Simulation summary

When a Ta_{Zr} center (14-fold site) in Zr4In2N [I41/amd] (1 in 16) is calculated with r²SCAN, the density of states within about 0.4 eV of the Fermi level is 0.558 states/eV per atom.